compound & space group & system & functional & remark & result \\
\hline
GeO8Zr3 & #121 & 4.5 GPa & WC & - & directionally averaged hole effective mass (harmonic mean) 1.868 m0 \\
Cu2CdSiS3Te & Cm & - & MVS & - & directionally averaged hole effective mass (harmonic mean) 0.912 m0 \\
B3N4Sb & #8 & - & r²SCAN+rVV10 & doubtful & directionally averaged hole effective mass (harmonic mean) 1.715 m0 \\
AgHgIS & #51 & (001) plane strained biaxially by +2.4% & WC & doubtful & directionally averaged hole effective mass (harmonic mean) 1.284 m0 \\
CuO7S2Ta & #63 & - & r²SCAN+D3(BJ) & - & directionally averaged hole effective mass (harmonic mean) 5.756 m0; median photon energy of the optical transitions 7.350 eV \\
ordered Cs0.25Rb0.25Li0.5Br & #44 & - & DFT (PBEsol) & doubtful & directionally averaged hole effective mass (harmonic mean) 1.129 m0 \\
CH6BF4N3 & #160 & - & PBEsol+D3(BJ) & doubtful & directionally averaged hole effective mass (harmonic mean) 3.951 m0 \\
AlCOY & #166 & uniaxially strained by -2.4% along [11-20] & vdW-DF-C09 & - & directionally averaged hole effective mass (harmonic mean) 0.424 m0 \\
ordered CdHf0.5Zr0.5N2 & #10 & - & rev-vdW-DF2 & doubtful & directionally averaged hole effective mass (harmonic mean) 0.609 m0 \\
HfS5SeSn2 & #8 & - & r²SCAN+rVV10 & doubtful & directionally averaged hole effective mass (harmonic mean) 0.468 m0 \\
MnNa2O4Rb & #82 & - & DFT (PBEsol) & doubtful & directionally averaged hole effective mass (harmonic mean) 4.306 m0 \\
HgO (mercuric oxide) & #154 & uniaxially strained by -1% along [11-20] & rev-vdW-DF2 & doubtful & directionally averaged hole effective mass (harmonic mean) 1.611 m0 \\
NiPt2Si3Zr3 & #156 & lattice parameters set to Ti3Pt2NiSi3 values & DFT (PBEsol) & - & directionally averaged hole effective mass (harmonic mean) 1.369 m0; G_VRH 88.65 GPa; E_VRH 239.6 GPa; elastic stiffness constant C11 383.2 GPa; elastic stiffness constant C12 212.8 GPa \\
vacancy-ordered double perovskite Rb2PtCl6 & Fm-3m & - & DFT (r2SCAN) & - & directionally averaged hole effective mass (harmonic mean) 2.770 m0 \\
α-nitrogen & #205 & 2 GPa & DFT-LDA & doubtful & directionally averaged hole effective mass (harmonic mean) 6.022 m0 \\
CsRbCdFeH6 & P3m1 & on the lattice of CsRbMgFeH6 & DFT (r2SCAN) & doubtful & directionally averaged hole effective mass (harmonic mean) 6.515 m0 \\
C22H24S2 & #2 & - & r²SCAN+D3(BJ) & doubtful & directionally averaged hole effective mass (harmonic mean) 3.382 m0 \\
PbSSe3Zn3 & #25 & uniaxially strained by +1% along [010] & DFT (r2SCAN) & doubtful & directionally averaged hole effective mass (harmonic mean) 0.482 m0 \\
CaY2ZrO6 & R3 & +6.75% shear strain between [0001] and [11-20] & hybrid DFT (HSE06) & doubtful & directionally averaged hole effective mass (harmonic mean) 2.686 m0 \\
CsZnP & P-6m2 & -1.6% uniaxial strain along [1-100] & r²SCAN+D3(BJ) & - & directionally averaged hole effective mass (harmonic mean) 0.279 m0; energy difference ΔE with respect to the unstrained lattice 2.177 meV per atom; stress along the uniaxial loading direction (positive for tension) -1.565 GPa \\
Au2Se & Pn-3m & - & TM & - & directionally averaged hole effective mass (harmonic mean) 0.613 m0 \\
Al4In2PSb5 & #8 & - & PBEsol+D3 & - & directionally averaged hole effective mass (harmonic mean) 0.136 m0 \\
ordered In0.5Al0.25Ga0.25Se & #1 & (010) plane strained biaxially by +1.6% & DFT (PBEsol) & - & directionally averaged hole effective mass (harmonic mean) 0.316 m0; energy difference ΔE with respect to the unstrained lattice 1.817 meV per atom; ⟨σ∥⟩ (tension positive) 0.733 GPa \\
ordered ZrSi0.5Ge0.5O4 & #51 & - & DFT (r2SCAN) & - & directionally averaged hole effective mass (harmonic mean) 1.848 m0 \\